Formula & System & Theory & Remark & Result \\
\hline
amorphous HfO$_{2}$ surface with OH at an areal density of 6.7 nm⁻² & Cl atom (bonded to W, and to Hf of the surface) of intact adsorbed WCl6, 0.84 nm⁻² coverage & r2SCAN ΔSCF on r2SCAN+rVV10 geometries & not checked against measurements; one small patch, and a learned potential made the glass; at best metastable, as a reacted form is lower; a bond of the surface opens & Cl 2p3/2 core-level shift (CLS) from the line of Cl bound to W in gas-phase WCl$_{6}$ -3.24 eV; initial-state contribution to the Cl 2p3/2 core-level shift relative to Cl bonded to W in gas-phase WCl$_{6}$ -2.29 eV; final-state relaxation contribution to the Cl 2p3/2 chemical shift from chlorine bonded to tungsten in the free WCl$_{6}$ molecule -0.95 eV \\
hydrogen-passivated Si(100)-2×1 surface with a single H on every dimer atom & Cl atom (in Cl2OV; bonded to V; one of 2 alike) of the adsorbed product of the step Si-H* + VOCl3 → Si-VOCl2* + HCl, 0.85 nm⁻² coverage & PBEsol ΔSCF on r2SCAN+rVV10 geometries & not checked against measurements; the product may have lower forms; less sure, as electrons probably drifted into a level that the hole pulls down & Cl 2p3/2 core-level shift (CLS) from the line of Cl bound to V in gas-phase VOCl$_{3}$ -2.61 eV \\
(3OH + H$_{2}$O)/AlN(0001) with one adsorbate on each top-layer Al & Cl atom (bonded to B; accepting 2 H bonds from O; one of 3 alike) of intact adsorbed BCl3, 1.00 nm⁻² coverage & HSE06 ΔSCF on r2SCAN+rVV10 geometries & not checked against measurements; the slab has an unscreened polarization field; the surface is metastable, as it has a lower form; a bond of the surface opens & Cl 2p3/2 core-level shift (CLS) from the line of Cl bound to B in gas-phase BCl$_{3}$ -3.07 eV \\
hydroxylated wurtzite ZnO(0001) (5.6 bridging OH/nm²) & Cl atom (bonded to B) of intact adsorbed BCl3, 0.92 nm⁻² coverage & r2SCAN ΔSCF on r2SCAN+rVV10 geometries & not checked against measurements; the slab has an unscreened polarization field; at best metastable, as a reacted form is lower; a bond of the surface opens & Cl 2p3/2 core-level shift (CLS) from the line of Cl bound to B in gas-phase BCl$_{3}$ -4.77 eV; initial-state contribution to the Cl 2p3/2 core-level shift relative to Cl bonded to B in gas-phase BCl$_{3}$ -3.48 eV; final-state relaxation contribution to the Cl 2p3/2 chemical shift from chlorine bonded to boron in the free BCl$_{3}$ molecule -1.29 eV \\
TiSi$_{2}$(001) (Strukturbericht C54, clean surface) & Cl atom (bonded to Ti of the surface; one of 2 alike) of reacted SnCl4 (split into Cl2Sn (on Si and Ti) and 2 × Cl (on Ti)), 0.64 nm⁻² coverage & r2SCAN ΔSCF on r2SCAN+rVV10 geometries & not checked against measurements; the thin slab distorts; the surface is metastable, as it has a lower form; other products may be lower & Cl 2p3/2 BE shift (after adding the work function of the surface without adsorbates, reference: Cl attached to Sn in SnCl$_{4}$ vapor) -4.55 eV; Cl 2p3/2 BE shift, initial-state part (adsorbate-free surface WF added, reference: Cl bonded to Sn in gas-phase SnCl$_{4}$) -2.06 eV; Cl 2p3/2 BE shift due to final-state effects, referenced to Cl bound to Sn in SnCl$_{4}$ vapor (WF of the adsorbate-free surface added to the BE) -2.49 eV \\
OH-terminated anatase TiO$_{2}$(001) (4.7 terminal OH nm⁻²) & Cl atom (bonded to Si, and to Ti of the surface; one of 2 alike) of intact adsorbed SiHCl3, 0.78 nm⁻² coverage & r2SCAN ΔSCF on r2SCAN+rVV10 geometries & not checked against measurements; the real surface's full reconstruction is left out & Cl 2p3/2 core-level shift (CLS) from the line of Cl bound to Si in gas-phase SiHCl$_{3}$ -2.00 eV; initial-state contribution to the Cl 2p3/2 core-level shift relative to Cl bonded to Si in gas-phase SiHCl$_{3}$ -0.20 eV; final-state relaxation contribution to the Cl 2p3/2 chemical shift from chlorine bonded to silicon in the free SiHCl$_{3}$ molecule -1.80 eV \\